compound  space group  system  method  result
(11-20) Ga2InAsSb2 surface  P3m1  thickness t = 4.3 Å  PBE+D3(BJ)  ionization potential 4.87 eV
MoW2TaN4  P3m1  point defect V_N^× (next to 3 Mo and 1 W), 32-atom simulation cell, with respect to the elemental phases  PET-OMat-S (machine-learned potential)  energy of formation 1.41 eV